First-principles data

r²SCAN gives Y-doped polar orthorhombic Hf0.5Zr0.5O2 (Pca2₁) with Y on 6.25% of cation sites and charge-compensating vacancies on 1.56% of O sites (one Hf15Zr15Y2O63 quasi-random supercell as a single-domain (111) film, equibiaxial strain of -1%, Voigt axes set with 1 on the long axis and 3 on the polarization vector counted from the fluorite structure) (remark: not checked against measurements) a piezoelectric constant e33 of -1.31 C/m², a piezoelectric constant e31 of -1.21 C/m², a piezoelectric constant e32 of -1.51 C/m², a piezoelectric constant e15 of -0.17 C/m² and a piezoelectric constant e24 of 0.68 C/m².
scalar-relativistic CCSD(T) predicts that an isolated P⁰–Sb⁰ atom pair (lowest state found, impact parameter b = 0, vs. Ecm) (remark: not checked against measurements) has a distance of closest approach (at 1000 eV) of 0.566 Å.
optB88-vdW//rev-vdW-DF2 gives the reaction Cu(Me-amd)* + O* → Cu(CH3NC(CH3)NCH2)* + OH* on Cu(111) (Me-amd: N,N'-dimethylacetamidinate) (remark: this method puts whole depositions too far uphill) a reaction energy (each species adsorbed separately) of 0.13 eV.
harmonic transition-state theory on RPBE//rev-vdW-DF2 gives the reaction NO* → N* + O* on Ru(0001) a log10 of the forward rate constant in s⁻¹ (200 °C) of 1.6, a log10 of the forward rate constant in s⁻¹ (300 °C) of 3.6, a log10 of the forward rate constant in s⁻¹ (400 °C) of 4.9 and a log10 of the backward rate constant in s⁻¹ (300 °C, per site at unit coverages) of -13.7.
HSE06 predicts that a Si dangling bond (backed by three Si, a centre of the Pb family) near the interface of Si4O5N2/Si(001) (0.9 Å into the Si from interface 1, total charge 0, reaction: Si-H → bare Si + H in a nearby bond) (remark: one path at one site in one model; this method missed its lab check) has a forward barrier of 2.55 eV, a reverse barrier of 0.55 eV and a reaction energy (final less initial state) of 2.01 eV.
PBE0-D3(BJ)//ωB97X-D3(BJ) gives GeCl4 + BH3 → GeHCl3 + BH2Cl (gas-phase ligand exchange) (remark: not checked against measurements) a reaction enthalpy at 298 K of -43.4 kJ/mol.
LDA gives orthorhombic Pca2₁ HfO2 ((101)-oriented film under +2% epitaxial (biaxial) strain, coherent switching in which polar and spacer layers interchange) (remark: not checked against measurements; another path to the same state is lower) a switching barrier of 113.6 meV per formula unit.
HSE06 predicts that an O vacancy next to 2 substitutional N on 2 neighboring O sites, near the interface of amorphous Al2O3 on amorphous InGaZnO4 (0.4 angstroms inside the Al2O3 (amorphous) from interface 2) (remark: one site in one model; this method missed its lab check) has an isotropic N-14 hyperfine coupling of the atom with the most spin (charge state +3) of 27.6 MHz.
r²SCAN predicts that a Ga atom (bonded to 4 O; 3.84 Å from the defect) at interstitial H (charge +1; as a hydroxyl; nearest metals Ga at 2.3 Å, Ga at 2.6 Å, Ga at 2.7 Å, Ga at 2.8 Å and Ga at 2.9 Å) in amorphous Ga2O3 (remark: not checked against measurements; a learned potential made the glass; includes a lasting rearrangement of the glass; without the cell's charged background, about 0.2 eV higher per unit of positive charge; with the core hole its sign may differ) has an initial-state Ga 1s binding-energy shift (relative to its element's mean in the defect-free film) of 0.17 eV and an initial-state Ga 1s binding-energy shift (relative to the same atom without the defect) of 0.06 eV.
r2SCAN+rVV10//rev-vdW-DF2 predicts that the elementary step HCN* + * → CH* + N* on W(110) (remark: not checked against measurements) has a reaction energy (each species adsorbed separately) of -0.92 eV.
optB88-vdW//rev-vdW-DF2 predicts that the surface reaction CHNH2(a) → NH2(a) + CH(a) over Si-terminated IrSi(011) (axes b < a < c) (remark: the same calculation in rev-vdW-DF2 missed its lab check) has an activation barrier from the adsorbed reactant of 0.43 eV.
a collision-limit estimate on ωB97M(2)//PBE0-D3(BJ) predicts that the gas-phase reaction SiF3(SMe) → SiF3 + SMe (remark: not checked against measurements) has a log10 of an upper bound on the high-pressure rate constant in s⁻¹ (200 °C) of -24.5, a log10 of an upper bound on the high-pressure rate constant in s⁻¹ (300 °C) of -17.0 and a log10 of an upper bound on the high-pressure rate constant in s⁻¹ (400 °C) of -11.7.